Simulation summary

Task: estimate the HSE result for an Au dopant on a Pt site (site 1 of 3) in Al<sub>3</sub>Pt<sub>4</sub>La<sub>2</sub>Si (space group P-4m2, No. 115) (1 in 16).
Answer: DOS near E<sub>F</sub> (about ±0.4 eV) 0.474 states/eV per atom